compound	space group	theory	result
cubic RbCdF3	Pm-3m	DFT (r2SCAN)	Cd–F nearest-neighbor distance 2.21 Å; Rb–F nearest-neighbor distance 3.12 Å
tetragonal KNaGdNbO5	P4/nmm	DFT (r2SCAN)	Nb–O nearest-neighbor distance 1.84 Å; Na–O nearest-neighbor distance 2.27 Å; Gd–O nearest-neighbor distance 2.43 Å; K–O nearest-neighbor distance 2.84 Å
CuCo2(PO4)2	P-1	r2SCAN+U	P–O nearest-neighbor distance 1.52 Å; Cu–O nearest-neighbor distance 1.91 Å; Co–O nearest-neighbor distance 2.01 Å
TeSeO	P21/m	r2SCAN+rVV10	Te–O nearest-neighbor distance 1.93 Å; Te–Se nearest-neighbor distance 2.64 Å
orthorhombic Hg2GeO4	Fddd	DFT (r2SCAN)	Ge–O nearest-neighbor distance 1.76 Å; Hg–O nearest-neighbor distance 2.06 Å
cubic Pb2MnWO6	Fm-3m	r2SCAN+U	W–O nearest-neighbor distance 1.92 Å; Mn–O nearest-neighbor distance 2.13 Å; Pb–O nearest-neighbor distance 2.87 Å
monoclinic SrCo3(P2O7)2	P21/c	r2SCAN+U	P–O nearest-neighbor distance 1.51 Å; Co–O nearest-neighbor distance 2.08 Å; Sr–O nearest-neighbor distance 2.57 Å
trigonal YCuZnP2	P3m1	DFT (r2SCAN)	Cu–P nearest-neighbor distance 2.38 Å; Zn–P nearest-neighbor distance 2.40 Å; Y–P nearest-neighbor distance 2.78 Å